Computed values

Formula; Case; Theory; Remark; Arsenic-75 hyperfine tensor eigenvalue with the smallest absolute value [MHz]; Intermediate-magnitude principal value of the ⁷⁵As hyperfine tensor [MHz]; Largest-magnitude principal value of the ⁷⁵As hyperfine tensor [MHz]
ZB GaAs; Pt(Ga), charge +1, spin 1, about Cs symmetry, nucleus: As with 4 Ga at 2.45 to 2.46 Å, 6.2 Å from the atom with the most spin, mean of 2 alike, the higher in isotropic coupling's size of 2 such; HSE06 hybrid DFT; "the ground state is unsure; sensitive to the k-mesh; the isotropic part lacks core polarization; in a test radical the isotropic part was over 25% off the all-electron value"; 17.3; 17.8; 31.9